Simulation summary

LAK ΔSCF on r2SCAN geometries run on amorphous indium gallium zinc oxide with an atomic ratio of In:Ga:Zn = 4:1:1, O atom (neighbours Zn at 1.98 Å (which has 4 O), In at 2.10 Å (5 O), Zn at 2.12 Å (5 O), In at 2.26 Å (6 O); 3.82 Å from the defect) at interstitial H (charge -1; as H on metal; nearest metals In at 1.8 Å, In at 2.0 Å, In at 2.4 Å, In at 3.2 Å and In at 3.6 Å) (remark: not checked against measurements; a learned potential made the glass; the structure isn't a minimum in HSE06; usually not the lowest form at this charge; includes a lasting rearrangement of the glass; without the cell's charged background, about 0.2 eV higher per unit of positive charge) finished: O 1s chemical shift in binding energy, referenced to the average of all O sites in the defect-free film = -0.29 eV